Computed values

Formula, System, Functional, Remark, Bader charge of the attacked P [e], Bader charge of the leaving O [e], Bader charge of the molecule's Br [e], Bader charge of the transferred H [e]
borophosphosilicate glass with three B and two P to 14 Si (modelled as Si28B6P4O75), "reaction P-O + HBr → P-Br + H-O of one molecule with one P-O bond, at one 1.56 Å bond picked as typical, with the attacked P bonded to 4 O, and the leaving O to 1 P and 1 Si at an angle of 138° to the bond, at the transition state", r²SCAN+rVV10, the glass is a bond-switching model, 3.37, -1.45, -0.48, 0.65